DFT results

LDA predicts that HfO₂:Y,Nb (3.12 and 3.12 cat%, respectively) in the monoclinic P21/c phase (zero stress, one Hf₃₀YNbO₆₄ special quasirandom structure (SQS)) (remark: not checked against measurements) has an average high-frequency dielectric constant ε∞ of 5.03. r2SCAN gives t-phase HfO₂ (space group P42/nmc) with 12.5 cation% Ga and 12.5 cation% Nb (zero stress, one Hf₂₄Ga₄Nb₄O₆₄ special quasirandom structure (SQS)) (remark: not checked against measurements; the tetragonal cell is distorted, and is tetragonal only on average; the cell is held, and may deform if free) an average high-frequency dielectric constant ε∞ of 4.78. PBEsol predicts that the tetragonal polymorph of Hf₀.₅Zr₀.₅O₂ (P42/nmc) with germanium replacing 6.25% of the host cations (epitaxially strained to the (001) plane of the polar phase at -1% biaxial strain, in its own lowest-energy orientation, single Hf₁₅Zr₁₅Ge₂O₆₄ SQS) (remark: not checked against measurements) has an average high-frequency dielectric constant ε∞ of 5.30. PBEsol predicts that polar orthorhombic (Pca21) Hf0.75Zr0.25O2 with La on 12.5% of the cation sites and compensating vacancies on 3.12% of the O sites (stress-free, one quasi-random Hf21Zr7La4O62 cell) (remark: not checked against measurements) has an average high-frequency dielectric constant ε∞ of 5.14. r2SCAN predicts that polar orthorhombic (Pca21) Hf0.5Zr0.5O2 with Ga on 6.25% of the cation sites and F on 3.12% of the anion sites (stress-free, one quasi-random Hf15Zr15Ga2O62F2 cell) (remark: not checked against measurements) has an average high-frequency dielectric constant ε∞ of 4.76. r2SCAN gives ZrO₂ (polar orthorhombic Pca2₁) doped with Dy on 18.8% of the cation sublattice and charge-balanced by vacancies on 4.69% of O sites (zero stress, one Zr₂₆Dy₆O₆₁ special quasirandom structure (SQS)) (remark: not checked against measurements; the polar phase is strongly distorted; a more distorted form of the stress-free polar phase is lower) an average high-frequency dielectric constant ε∞ of 4.80. r2SCAN gives charge-compensated La/Al co-doped polar orthorhombic HfO₂ (Pca2_1) with La on 6.25% and Al on 6.25% of cation sites and vacancies on 3.12% of O sites (zero stress, one Hf₂₈La₂Al₂O₆₂ special quasirandom structure (SQS)) (remark: not checked against measurements; the polar phase is strongly distorted) an average high-frequency dielectric constant ε∞ of 4.56. LDA predicts that baddeleyite-type (P21/c) Hf₀.₅Zr₀.₅O₂ with 12.5% V substitution and 3.12% charge-compensating vacancies, both as a share of cation sites (zero stress, one Zr₁₄Hf₁₃V₄O₆₄ special quasirandom structure (SQS)) (remark: not checked against measurements) has an average high-frequency dielectric constant ε∞ of 5.48. HSE06 predicts that ZrO₂ in the tetragonal P42/nmc structure with La replacing 6.25% of the cations and F replacing 3.12% of the anions (zero stress, one Zr₃₀La₂O₆₂F₂ special quasirandom structure (SQS)) (remark: not checked against measurements) has an average high-frequency dielectric constant ε∞ of 4.63. r2SCAN gives P42/nmc tetragonal HfO₂, Sr on 3.12% of cation sites, compensating O vacancies on 1.56% of O sites (epitaxially strained to the (111) plane of the polar phase at +3% biaxial strain, in its own lowest-energy orientation, single Hf₃₁SrO₆₃ SQS) (remark: not checked against measurements; the tetragonal cell is distorted, and is tetragonal only on average) an average high-frequency dielectric constant ε∞ of 4.63. r2SCAN gives P42/nmc tetragonal ZrO₂, La on 6.25% of cation sites, compensating O vacancies on 1.56% of O sites (epitaxially strained to the (111) plane of the polar phase at -1% biaxial strain, in its own lowest-energy orientation, single Zr₃₀La₂O₆₃ SQS) (remark: not checked against measurements; the tetragonal cell is distorted, and is tetragonal only on average) an average high-frequency dielectric constant ε∞ of 5.00. r²SCAN+rVV10 gives charge-compensated La/Gd co-doped polar orthorhombic ZrO₂ (Pca2_1) with La on 6.25% and Gd on 6.25% of cation sites and vacancies on 3.12% of O sites (zero stress, one Zr₂₈La₂Gd₂O₆₂ special quasirandom structure (SQS)) (remark: not checked against measurements; the polar phase is strongly distorted) an average high-frequency dielectric constant ε∞ of 4.92. LDA gives tetragonal (P42/nmc) HfO2 with Sc on 6.25% of the cation sites and compensating vacancies on 1.56% of the O sites (clamped to the polar phase's (111) plane at -2% biaxial strain, in its own lowest orientation, one quasi-random Hf30Sc2O63 cell) (remark: not checked against measurements) an average high-frequency dielectric constant ε∞ of 5.14. LDA gives tetragonal (P42/nmc) ZrO2 with Lu on 6.25% of the cation sites and compensating vacancies on 1.56% of the O sites (clamped to the polar phase's (111) plane at +2% biaxial strain, in its own lowest orientation, one quasi-random Zr30Lu2O63 cell) (remark: not checked against measurements) an average high-frequency dielectric constant ε∞ of 5.46. LDA gives Hf₀.₅Zr₀.₅O₂ (polar orthorhombic Pca2₁) doped with Zn on 9.38% of the cation sublattice and charge-balanced by vacancies on 4.69% of O sites (zero stress, one Zr₁₅Hf₁₄Zn₃O₆₁ special quasirandom structure (SQS)) (remark: not checked against measurements) an average high-frequency dielectric constant ε∞ of 5.22. r2SCAN predicts that tetragonal (P42/nmc) HfO2 with La on 12.5% of the cation sites and compensating vacancies on 3.12% of the O sites (clamped to the polar phase's (001) plane at -2% biaxial strain, in its own lowest orientation, one quasi-random Hf28La4O62 cell) (remark: not checked against measurements; the tetragonal cell is distorted, and is tetragonal only on average) has an average high-frequency dielectric constant ε∞ of 4.65.